Calculated properties

We ran r2SCAN on Ge incorporated on the Zr sublattice (Ge_Zr) in t-zirconium oxide (remark: this charge state isn't settled) and found that its germanium Bader net charge at a total defect charge of +4 is 2.47 e and its germanium Bader net charge at a total defect charge of +2 is 2.47 e.